MACE-MPA-0 (machine-learned potential) predicts that a neutral Fe-on-Cr antisite defect in WCrFeAl (space group F4̄3m, no. 216) (32-atom cell, from the pure elements) has a formation energy of -0.51 eV.
r2SCAN+D3(BJ) gives Hf replacing Zr in 1T-zirconium ditelluride (space group P3̄m1, no. 164) (1 in 9) a density of states within about 0.4 eV of the Fermi level of 0.243 states/eV per atom.
TM gives a (101̄0) surface slab of TiPdIn (about 8 Å thick, with Zn for the outermost In) a calculated band gap of 0.00 eV.
vdW-DF-C09 gives Rh replacing Ge in magnesium germanium phosphide (space group I4̄2d, no. 122) (1 in 8) (remark: doubtful: the moment doesn't fit the electron count, so bands are partly filled on this k-mesh) a net spin moment of the cell of 0.850 μB and a largest spin moment on one atom of 0.274 μB.